Compound	Case	Theory	Remark	Smallest-magnitude principal value of the ²⁷Al hyperfine tensor [MHz]	Aluminum-27 A-tensor principal value ranked second by magnitude [MHz]	Aluminum-27 A-tensor principal value with the largest magnitude [MHz]
2H-AlN	defect pair of Ti on the Al site and Zn on the Al site, charge -1, spin 1/2, about Cs symmetry, nucleus: Al with 4 N at 1.87 to 1.91 Å, 3.19 Å from the atom with the most spin, mean of 2 alike	DFT-HSE06	the isotropic part lacks core polarization	8.03	9.01	11.3